1. N-substituted O site in an a-SiO$_2$ stack with W(110) electrodes on both sides and 1.8 more O per square nanometre, at interface 1, 1.3 Å away from the last atomic plane of the electrode, bonded to 1×Si and 2×W, 8.8×10¹³ cm⁻²: LAK (remark: one site in one model; only its sign was checked against measurements) change in n-type Schottky barrier height, ΔSBH_n (positive with rising EWF) -0.01 eV
2. c-boron nitride, W on the B site, uncharged, spin magnetic moment 1 μ$_B$: HSE (remark: from a small supercell, whose images affect the defect strongly; the force constants are rough) on-site force constant of W along the softest direction 35.4 eV/Å², on-site force constant of W along the intermediate principal axis 37.3 eV/Å², on-site spring constant k$_{max}$ of tungsten in the direction of greatest stiffness 47.6 eV/Å²
3. Cl at the Σ5 (210)[001] symmetric tilt grain boundary in fcc Rh, one solute atom per 0.81 nm²: RPBE (remark: only its sign in r2SCAN was checked against measurements) effect of solute on work of separation, per solute atom, Rice-Wang (positive = cohesion-enhancing, negative = embrittling), without solute rearrangement to other surface sites -3.36 eV
4. hexagonal titanium aluminum carbide (Ti$_2$AlC) [P6$_3$/mmc, No. 194], Ru interstitial defect: PBEsol on r2SCAN geometries (remark: not checked against measurements) E$_{sol}$(Ru) vs. bulk Ru 0.72 eV
5. monoclinic ordered Hf$_{0.5}$Zr$_{0.5}$O$_2$ [Pc, No. 7], oxygen–zirconium divacancy (V$_{\mathrm{O}}$–V$_{\mathrm{Zr}}$), polar orthorhombic phase, Hf and Zr in alternate (001) planes, charge -1, spin 1/2, on the O site with 1 Hf and 2 Zr at a mean 2.11 Å, about C1 symmetry, nucleus: Hf with 7 O at 2.04 to 2.26 Å, 2.09 Å from the atom with the most spin: HSE (remark: this charge is never the stable one; the isotropic part lacks core polarization) ¹⁷⁷Hf Fermi contact hyperfine interaction -22.7 MHz, ¹⁷⁷Hf anisotropic hyperfine parameter b (A∥ = a + 2b) 0.55 MHz
6. dissociative (e,2e) reaction of gas-phase ReOCl$_2$ leading to neutral ReCl$_2$ and the O⁺ ion: r2SCAN-D4//ωB97X-D3(BJ) (remark: not checked against measurements) 0 K thermochemical threshold energy 20.47 eV
7. pair of neutral Xe and Re atoms in vacuum, lowest-energy electronic solution found, vs. two non-interacting atoms: scalar-relativistic PBE0 (remark: not checked against measurements; lacks spin-orbit coupling, which matters here) interaction energy ΔE$_{int}$ at 1.2 Å 141.8 eV, interaction energy ΔE$_{int}$ at 1.3 Å 95.33 eV, interaction energy ΔE$_{int}$ at 1.4 Å 64.27 eV, interaction energy ΔE$_{int}$ at 1.5 Å 43.21 eV, interaction energy ΔE$_{int}$ at 1.6 Å 29.23 eV, interaction energy ΔE$_{int}$ at 1.8 Å 13.70 eV
8. gas-phase reaction HN(CH3)2 + cyclo[OSiH2OSiH2OSiH2] → CH3N(CH3)SiH2OSiH2OSiH2OH, second reactant: a molecular model of a siloxane ring of three Si; surface modeled: silica: transition-state theory with Eckart tunneling on PW6B95-D3(BJ)//ωB97X-D3(BJ) (remark: not checked against measurements) log₁₀ of the rate coefficient in cm³ molecule⁻¹ s⁻¹ at 100 °C in the high-pressure limit -27.1, log₁₀ of the rate coefficient in cm³ molecule⁻¹ s⁻¹ at 200 °C in the high-pressure limit -24.4, log₁₀ of the rate coefficient in cm³ molecule⁻¹ s⁻¹ at 300 °C in the high-pressure limit -22.6, log₁₀ of the rate coefficient in cm³ molecule⁻¹ s⁻¹ at 400 °C in the high-pressure limit -21.3
9. the gas-phase dissociative electron attachment e⁻ + FeCp2 → FeCp⁻ + Cp: PBE0-D3(BJ)//ωB97X-D3(BJ) (remark: not checked against measurements) 0 K thermochemical threshold energy 3.22 eV
10. fluorinated anatase TiO$_2$(101) at an F density of 10.3 per nm², reaction Ti* + 4 F* → Ti vacancy + TiF4(g) at a top Ti atom (originally bonded to 4 O and 2 F), surface area of 1.16 nm² per cell: rev-vdW-DF2//r2SCAN+rVV10 (remark: not checked against measurements) desorption energy of the volatile etch product 2.86 eV
11. transition state of the gas-phase reaction MoOF4 + Si(OH)(NH2)3 → MoO(OSi(NH2)3)F3 + HF, singlet path; second reactant: a molecular model of a silanol on nitride; surface modeled: silicon nitride: ωB97X-D3(BJ) H···F separation in the nascent bond 1.20 Å, Mayer bond order of the forming H-F bond 0.43
12. single Cu atom adsorbed on the Ir(111) surface at a biaxial tensile strain of 3%: r2SCAN+rVV10 (remark: the program warned about an electronic state) nearest-neighbor Ir distance at the lowest-energy site 2.48 Å, height h at the preferred adsorption site, above the top atom of the clean surface 1.81 Å, Bader charge in the ground-state adsorption site 0.27 e, magnitude of the adatom's Hirshfeld magnetic moment (spin only) at the lowest-energy site 0.00 μ_B, hcp−fcc hollow-site energy difference -0.003 eV
13. surface reaction CHNH$_2$_ads → CNH$_2$_ads + H_ads on NiAl(110), Al/Ni termination: r2SCAN+rVV10//rev-vdW-DF2 (remark: not checked against measurements) reaction energy with each species adsorbed separately 0.04 eV
14. methylated amorphous SiO$_2$ with 2.8 Si-CH$_3$/nm² and 1.4 OH/nm² (model of SiOCH), reaction O-H* + Ru(EtCp)2 → O-Ru(EtCp)* + EtCpH (Ru(EtCp)2 = bis(ethylcyclopentadienyl)ruthenium) at a full inhibitor layer of methanesulfonic acid (bound by MeSO3H + OH* → CH3SO3* + H2O; 0.7 per nm²), 1.45 nm² surface unit cell, gas-phase pressure of 10 Pa: transition-state theory on rev-vdW-DF2//r2SCAN+rVV10 (remark: not checked against measurements; one patch of a glass that a learned potential made; the slab may have a lower form; with estimated vibrations) Arrhenius E$_a$ of the reaction from the adsorbed state at 250 °C 2.25 eV, log10 of the rate constant from the adsorbed state in s⁻¹ at 250 °C -8.5, common logarithm of the rate coefficient for the reverse process (per second) at 250 °C 7.4, E$_a$,des of the gaseous product at 250 °C (Arrhenius) 1.26 eV, lg(k$_{des}$/s⁻¹) for gaseous product desorption, T = 250 °C 7.1, log10 γ (γ = reaction probability per collision) at 250 °C -22.6
15. gas-phase InO homolysis to In and O: PBE0-D3(BJ)//ωB97X-D3(BJ) (remark: not checked against measurements) bond strength (BDE, 0 K) 3.29 eV
16. argutite (germania), H interstitial defect, charge +1, Cs symmetry, local vibrational mode: the 2nd highest of 4, a bend or wag of H across its bond to O: RPBE at r2SCAN's lattice mode frequency (harmonic) 1257 1/cm